Simulation summary

wolframite-type MgWO4 in P2/c
functional: DFT-r2SCAN
shear modulus G: 67 GPa
elastic modulus (E): 175 GPa

Cu2TiTe3 in Pmmn, no. 59
functional: r2SCAN+rVV10
calculated Eg^dir: 0.53 eV